Computed values

| Formula | Space group | Case | Theory | Remark | Result |
|---|---|---|---|---|---|
| tetragonal K2TaNbO6 (potassium tantalum niobium oxide) | P4/mmm | tungsten-on-niobium substitution, 1 in every 4 substituted | DFT (PBE) | doubtful | net μ_spin per cell 0.234 Bohr magnetons; largest local spin magnetic moment μ_spin 0.028 Bohr magnetons |
| diopside (CaMgSi2O6) | C2/c | Cu substituting for Mg, 1 in 4 | mBJ | - | net μ_spin per cell 1 Bohr magnetons; largest local spin magnetic moment μ_spin 0.848 Bohr magnetons |
| hexagonal Mg4AsBr3Cl2 | P-62m | copper-on-magnesium substitution (next to 2 As and 3 Br), x_Cu = 6.25% | DFT (r2SCAN) | doubtful | net μ_spin per cell 1.002 Bohr magnetons |
| ordered In0.5Ga0.5Se | - | zinc-on-indium substitution in a sheet, 1 in every 9 substituted | DFT (r2SCAN) | doubtful | net μ_spin per cell 1 Bohr magnetons |
| w-InN | - | carbon-on-nitrogen substitution, x_C = 25% | DFT (PBE) | doubtful | net μ_spin per cell 0.110 Bohr magnetons; largest local spin magnetic moment μ_spin 0.069 Bohr magnetons |
| monoclinic ordered Ge0.25Si0.75O2 | C2 | neutral copper in an interstitial position, 24-atom simulation cell | DFT-LDA | - | net μ_spin per cell 1 Bohr magnetons; largest local spin magnetic moment μ_spin 0.299 Bohr magnetons |
| orthorhombic ordered Hf0.75Zr0.25O2 | Pmm2 | nitrogen-on-oxygen substitution (site 3 of 6), x_N = 6.25% | DFT (PBE) | - | net μ_spin per cell 1 Bohr magnetons; largest local spin magnetic moment μ_spin 0.714 Bohr magnetons |
| O3-type NaCrS2 | - | neutral vacancy on the chromium sublattice, 28-atom simulation cell | DFT (PBEsol) | - | net μ_spin per cell 15 Bohr magnetons; largest local spin magnetic moment μ_spin 2.339 Bohr magnetons |
| cubic MgO (magnesium oxide) | Fm-3m | chlorine-on-oxygen substitution, 1 in every 16 substituted | DFT-LDA | doubtful | net μ_spin per cell 0.005 Bohr magnetons; largest local spin magnetic moment μ_spin 0.000 Bohr magnetons |
| LiNbO3-type ZnTiO3 | R3c | Al substituting for Zn, 12.5% Al | PBE+rVV10L | - | net μ_spin per cell 0.999 Bohr magnetons; largest local spin magnetic moment μ_spin 0.207 Bohr magnetons |
| tetragonal K2PdCl4 (potassium palladium chloride) | P4/mmm | neutral vacancy on the palladium sublattice, +0.75% biaxial strain in the (001) plane, 28-atom supercell | DFT (PBEsol) | - | net μ_spin per cell 2 Bohr magnetons; largest local spin magnetic moment μ_spin 0.242 Bohr magnetons |
| wurtzite GaN | P63mc | neutral vacancy on the nitrogen sublattice, 36-atom simulation cell | DFT (PBEsol) | doubtful | net μ_spin per cell 0.411 Bohr magnetons; largest local spin magnetic moment μ_spin 0.034 Bohr magnetons |
| tetragonal NbN (niobium nitride) | I41md | neutral vacancy on the niobium sublattice, 36-atom simulation cell | DFT (PBE) | doubtful: the moment doesn't fit the electron count, so bands are partly filled on this k-mesh | net μ_spin per cell 1.14 Bohr magnetons; largest local spin magnetic moment μ_spin 0.082 Bohr magnetons |
| monoclinic H4CoO2Cl2 | C2/m | nickel-on-cobalt substitution, 1 in every 4 substituted | DFT (PBEsol) | - | net μ_spin per cell 11 Bohr magnetons; largest local spin magnetic moment μ_spin 2.521 Bohr magnetons |
| tetragonal BaSrTi2O6 (barium strontium titanium oxide) | P4mm | neutral vacancy on the oxygen sublattice (site 1 of 4), 30-atom simulation cell | DFT (PBEsol) | doubtful: the moment doesn't fit the electron count, so bands are partly filled on this k-mesh | net μ_spin per cell 0.878 Bohr magnetons; largest local spin magnetic moment μ_spin 0.126 Bohr magnetons |
| Ba2ZrSnO6 | P4/mmm | N substituting for O (next to 2 Sn), 8.33% N | DFT (r2SCAN) | - | net μ_spin per cell 1 Bohr magnetons; largest local spin magnetic moment μ_spin 0.564 Bohr magnetons |